Calculations on In2MoO6 (P4_2/mnm) with HSE06 with spin-orbit coupling where it matters, at 300 K yield a conduction-band DOS effective mass from HSE06 of 0.71 mₑ.

Calculations on Ta2Rh5Ge (P4/mmm) with r²SCAN yield a formation energy from the elements of -0.56 eV atom⁻¹.

Calculations on CsBa2Cr2F11 (I4/mmm) with r2SCAN+U yield a largest atomic magnetic moment of 2.39 μ_B, a μ_0M_s of 0.00 T and an energy of the lowest non-ferromagnetic order relative to the ferromagnetic state of -10 meV per magnetic atom.

Calculations on PdCd8Zn7Si16P32 (I-4) with r²SCAN yield a cell volume per atom of 20.0 Å^3/atom.